Simulation summary

With r2SCAN with HSE06 band edges, we obtain for a hafnium self-interstitial in hafnon (HfSiO4) an ε(4+/3+) − Ev of 3.17 eV, an Ec − ε(4+/3+) of 4.08 eV, an ε(3+/2+) − Ev of 4.28 eV, an Ec − ε(3+/2+) of 2.96 eV, an ε(2+/+) − Ev of 5.14 eV and an Ec − ε(2+/+) of 2.10 eV.
With r2SCAN, we obtain for the (100) surface of Na3NiH5 (Cmcm) (ending in NaH over NaNiH3, from the bulk band edges) an electron affinity (EA) of 1.25 eV.
Calculations on a (110) slab of monoclinic ZnP2 (outermost layer 2 Zn, subsurface ZnP, from the bulk band edges) with HSE06 yield an electron affinity (EA) of 3.36 eV.
With r2SCAN+rVV10 with HSE06 band edges, we obtain for a vacant hydrogen site in monoclinic C12H6Li2O4 (P21/c) (4e site (0.5, 0.05, 0.17), in equilibrium with the decomposition products of the host) (remark: further charges may be stable) a charge-state +1 formation energy (EF at the VB maximum) of 1.58 eV and a charge-state 0 formation energy (EF at the VB maximum) of 2.17 eV.